We ran DFT (PBE) on Zn2GeP2Cl2 in C2 and found that its Cl-site bond length averaged over the 3 nearest neighbours is 2.671 Å. We ran r2SCAN+D3(BJ) on Cl4CuGa in P2/m and found that its Cl-site bond length averaged over the 3 nearest neighbours is 2.444 Å.